| Compound | Space group | Method | Energy of formation [eV/atom] | experimental value |
|---|---|---|---|---|
| scandium magnesium silicide Sc5MgSi | Pbcm | DFT-r2SCAN | -0.23 | - |
| GeRuO4 | Cmcm | DFT-r2SCAN | -1.32 | - |
| WRu27Si26 | Pm-3m | DFT-r2SCAN | -0.60 | - |
| calcium yttrium cobalt carbide Ca2Y3Co5C5 | Pmmm | DFT-r2SCAN | -0.19 | - |
| westerveldite (FeAs) | - | DFT-r2SCAN | -0.10 | formation enthalpy = -43.51 kJ/mol, or -0.2255 eV/atom (westerveldite, 298.15 K) |
| CoSbO2(PO4) | Fddd | r2SCAN+U+rVV10 | -1.83 | - |
| AgBi3 | P-1 | r2SCAN+rVV10 | 0.03 | - |
| Mn2IrAl intermetallic | Pmn21 | DFT-r2SCAN | -0.58 | - |
| MnCoGa4 intermetallic | P4/mmm | DFT-r2SCAN | -0.16 | - |
| cobalt rhodium silicide Co3RhSi2 | P-3m1 | DFT-r2SCAN | -0.39 | - |
| copper iridium oxide Cu3IrO5 | P21 | DFT-r2SCAN | -0.78 | - |
| Cu3MoO3 | P21/m | DFT-r2SCAN | -1.15 | - |
| titanium telluride Ti3Te2 | I4/mmm | r2SCAN+rVV10 | -0.64 | - |
| ZrCO4 | I41/amd | r2SCAN+rVV10 | -2.51 | - |
| manganese iron fluoride MnFeF5 | C2/c | r2SCAN+U | -2.76 | - |
| Sr3Nb2CS4 | P312 | DFT-r2SCAN | -1.74 | - |